DFT results

## interstitial F at the Σ11 (113)[1-10] symmetric tilt grain boundary in L12 Al3Sc, areal solute density 0.9 atoms/nm²
RPBE results
remark: not checked against measurements
E_seg at the most stable site vs. the same site type in bulk Al3Sc (negative if bound): -1.18 eV